Calculated properties

| crystal | space group | system | theory | remark | result |
|---|---|---|---|---|---|
| LaAlPb | I4_1md | - | PET-OMat-S (machine-learned potential) | - | formation enthalpy -0.39 eV/atom |
| AgCu2AuSn2 | I4mm | biaxial ε∥ = -1%, (100) plane | PBE | - | V/N 18.7 A^3/atom |
| pyrite-type cobalt ditelluride | - | - | LDA | doubtful: it includes the strain energy of another functional's geometry | energy per atom referenced to the Pnnm structure 12.16 meV per atom |
| MgAl2TiO6 | P4/mmm | - | PBEsol | - | theoretical band gap 0.46 eV |